Simulation summary

crystal	symmetry	functional	result
Zn5Au4Co	#123	r²SCAN	average QTAIM atomic volume of Co 12.8 Å³; average QTAIM atomic volume of Au 19.8 Å³; average QTAIM atomic volume of Zn 11.5 Å³
Co3ScB2	#191	r²SCAN	average QTAIM atomic volume of Sc 10.1 Å³; average QTAIM atomic volume of Co 11.4 Å³; average QTAIM atomic volume of B 8.1 Å³